DD-PBE0 on HSE06 geometries predicts that the C-vacancy pair (C_Al–V_O) in sapphire (Al₂O₃) (charge 0, spin 1/2, about C1 symmetry) (remark: this charge is never the stable one) has an integrated spin density summed over all Al sites of 0.06 electrons, an integrated spin density summed over all C sites of 0.76 electrons and an integrated spin density summed over all O sites of 0.17 electrons.